* HfO2 in the antipolar Pbca phase with Sn substituting on 6.25% of cation sites and uncompensated V_O on 1.56% of O sites, cell and ions relaxed to zero stress, single Hf30Sn2O63 SQS cell: r²SCAN+rVV10 effective coordination number of Sn 6.2, mean bond length around Sn 2.215 angstrom, effective coordination number of Hf 6.8, mean bond length around Hf 2.131 angstrom, effective coordination number of O 3.4, mean bond length around O 2.132 angstrom
* perovskite modification of CaSnO3, Pnma, fully optimized at zero pressure: r²SCAN+rVV10 (remark: not checked against measurements) effective coordination number of Sn 6, maximum tin offset with respect to its site in the ideal structure 0.00 angstrom, maximum oxygen offset with respect to its site in the ideal structure 0.62 angstrom